Computed values

| crystal | space group | system | method | adsorption energy of intact H2O (r²SCAN) [eV] |
|---|---|---|---|---|
| ScCoGa5 (112) surface | P4/mmm | - | r2SCAN meta-GGA | -0.77 |
| Cu8Au | I4/mmm | (301) surface | r2SCAN meta-GGA | -0.38 |
| CuCr2Se4 | Fd-3m | (100) surface | r2SCAN meta-GGA | -0.83 |
| Ta7Nb5 | Cmmm | (201) surface | r2SCAN meta-GGA | -0.78 |
| Ti3Ta2MoB4 | Amm2 | (100) surface | r2SCAN meta-GGA | -1.04 |
| LiRu2B2 (100) surface | P4/mbm | - | r2SCAN meta-GGA | -0.85 |
| Mn3Ge5 (001) surface | P-4n2 | - | r2SCAN meta-GGA | -0.65 |
| Ir5Ge7 (211) surface | I4mm | - | r2SCAN meta-GGA | -0.45 |
| Hf6FePb2 | P-62m | (10-10) surface | r2SCAN meta-GGA | -0.85 |
| Heusler Ru2TiSi (110) surface | - | - | r2SCAN meta-GGA | -0.94 |
| HfVW | Imma | (121) surface | r2SCAN meta-GGA | -1.12 |
| Cu6InGe (001) surface | Pmm2 | - | r2SCAN meta-GGA | -0.43 |